HSE06 gives Cu$_{2}$ZnSnS$_{2}$TeSe [Cm, No. 8] an energy of mixing from Cu2ZnSnS2Se2 and Cu2ZnSnS2Te2 in the Fmm2 structure of 1.860 meV/atom.